- tetragonal Al$_{3}$NiRu in No. 107, neutral Ru$_\text{Ni}$, 25-atom supercell: r2SCAN meta-GGA density of states within about 0.4 eV of the Fermi energy 0.298 states/eV per atom
- tetragonal AlTiY$_{2}$N$_{4}$ in No. 111: AM05 density of states within about 0.4 eV of the Fermi energy 0.312 states/eV per atom